First-principles data

crystal, system, method, remark, isotropic ⁶⁹Ga hyperfine coupling a [MHz], axial ⁶⁹Ga hyperfine coupling b (A∥ = a + 2b) [MHz]
zinc-blende GaAs, "vacancy-silicon pair (V_{As}–Si_{Ga}), charge +1, spin 1/2, about Cs symmetry, nucleus: Ga with 3 As at 2.49 to 2.59 Å, 3.73 Å from the atom with the most spin, mean of 2 alike", PBEsol on HSE06 geometries, this charge is never the stable one; the isotropic part lacks core polarization, 240, 7.33
wurtzite GaN, "chromium at the gallium position, charge -1, spin 2, about C3v symmetry, nucleus: Ga with 4 N at 1.92 to 1.97 Å, 3.17 Å from the atom with the most spin, mean of 3 alike", DD-PBE0 on HSE06 geometries, the isotropic part lacks core polarization, 22.0, 0.89